Crystal & System & Method & Remark & Energy of the activated complex relative to the reactant in the gas phase [eV] \\
\hline
adsorbed CH3CH2OH → adsorbed CH2CH2OH + adsorbed H on Ru(0001) bearing 1.9 adsorbed chd per nm² & 1.59 nm² cell, chd: 1,3-cyclohexadiene & r2SCAN+rVV10//rev-vdW-DF2 & the same calculation in rev-vdW-DF2 missed its lab check on clean surfaces' barriers; any barrier to entering the layer is left out & 0.06 \\
dissociation of adsorbed Si2H6 into 2 adsorbed SiH3 on Mo(110) at a Br precoverage of 3.6 nm⁻² & supercell area of 1.12 nm² & RPBE//rev-vdW-DF2 & the barrier may be far too high, as the path may not begin at the reactant's lowest pose; only an estimate, as no saddle converged & -2.12 \\